At the r2SCAN level, a vacancy of Al in rhombohedral LaAlO3 in R-3c (net spin 2 μB at charge +1 and 1 μB at charge 0, in a metastable form at charge 0) (remark: the same atoms are lower as another defect; from an extrapolated curve; such barriers missed their lab check, and real ones can be far lower) shows a classical capture barrier from the configuration-coordinate curves (hole capture at charge 0) of 0.14 eV and a Marcus capture barrier (hole capture at charge 0) of 0.16 eV.